Computed values

Within r2SCAN+rVV10, the (21-31) surface of Cs3CuS2 (cesium copper sulfide) (space group R-3c) (remark: may be polar) is found to have a γ_surf of 0.35 J/m2.